[r2SCAN+SOC] Pd2Re [Cmcm]: volume = 14.6 Å³/atom